According to r2SCAN+rVV10, mitrofanovite Pt3Te4 has a formation energy of -0.4 eV/atom.
According to DFT (r2SCAN), Nb20Si12C (P-31m, trigonal) (spin polarization neglected) has a formation energy of -0.7 eV/atom.
At the DFT (r2SCAN) level, NbVSi4 (P2, monoclinic) shows a formation energy of -0.5 eV/atom.
At the DFT (r2SCAN) level, TlSnS3 (P-1, triclinic) shows a formation energy of -0.4 eV/atom.
At the DFT (r2SCAN) level, Ni3S8 (R-3, rhombohedral) shows a formation energy of -0.3 eV/atom.
According to DFT (r2SCAN), YCu6Si2 (P4/mmm, tetragonal) has a formation energy of -0.3 eV/atom.
According to DFT (r2SCAN), Sr2InGe (P2_1/m, monoclinic) has a formation energy of -0.6 eV/atom.
At the DFT (r2SCAN) level, La4Ir6O19 (I23, cubic) shows a formation energy of -1.9 eV/atom.